Simulation summary

| compound | system | functional | remark | base-10 logarithm of the Arrhenius A factor for reaction from the adsorbed precursor state in s⁻¹ at 250 °C | decadic logarithm of the rate coefficient in s⁻¹ for reaction out of the adsorbed state at 250 °C |
|---|---|---|---|---|---|
| clean tungsten (110) surface | reaction [C4H9S]* + AlEt3 → Et* + [C4H9S]AlEt2 (AlEt3 = triethylaluminium) at a full inhibitor layer of butanethiol (bound by BuSH → C4H9S* + ½ H2; 6.1 per nm²), 1.48 nm² supercell, gas pressure 10 Pa | transition-state theory on r²SCAN+rVV10 | not checked against measurements; an inhibitor lifts off the surface, over an unknown barrier; from a constrained structure, not a true saddle; with estimated vibrations | 10.1 | -29.2 |